First-principles data

CoPtRuSi₆ (P3̄m1) (P3̄m1 configuration, 0% heteroatomic pairs) was studied in DFT-PBEsol, where its formation energy per atom equals -0.47 eV/atom.